First-principles data

Q: What does r2SCAN + SOC give for Sr3Ca3SnS8 in R-3m?
A: The S_undoped(900 K) is -497 uV/K.

Task: estimate the r2SCAN + SOC result for CrN2 in P-6m2 (remark: The undoped crystal's own electrons and holes change the coefficient by 10 μV/K or more up to 10¹⁸ per cm³ at 600 K and up to 10¹⁹ at 900 K, and the second set's often at heavier doping and lower temperature too. Those values hang on the gap, and on giving electrons and holes the same relaxation time. r2SCAN usually makes a gap too narrow. HSE06 gives these bands a gap of 0.47 eV).
Answer: S_undoped(300 K) 283 uV/K, S_undoped(600 K) 170 uV/K and S_undoped(900 K) 137 uV/K

Task: estimate the r2SCAN + SOC result for Ag2GeO3 in Cmc21 (remark: The undoped crystal's own electrons and holes change the coefficient by 10 μV/K or more up to 10¹⁸ per cm³ at 300 K, up to 10²⁰ at 600 K and up to 10²⁰ at 900 K, and the second set's often at heavier doping and lower temperature too. Those values, of which some even have their sign reversed, hang on the gap, and on giving electrons and holes the same relaxation time. r2SCAN usually makes a gap too narrow. HSE06 gives these bands a gap of 1.18 eV).
Answer: intrinsic c-axis thermopower at 300 K -367 uV/K, intrinsic c-axis thermopower at 600 K -209 uV/K and intrinsic c-axis thermopower at 900 K -158 uV/K

Q: What does r2SCAN + SOC give for Y2AgP2O in C2/m (remark: The undoped crystal's own electrons and holes change the coefficient by 10 μV/K or more up to 10¹⁹ per cm³ at 300 K, up to 10²⁰ at 600 K and up to 10²⁰ at 900 K, and the second set's often at heavier doping and lower temperature too. Those values, of which some even have their sign reversed, hang on the gap, and on giving electrons and holes the same relaxation time. r2SCAN usually makes a gap too narrow. HSE06 gives these bands a gap of 0.35 eV)?
A: The S_undoped(300 K) is -14 uV/K, the S_undoped(600 K) is -8 uV/K and the S_undoped(900 K) is 1 uV/K.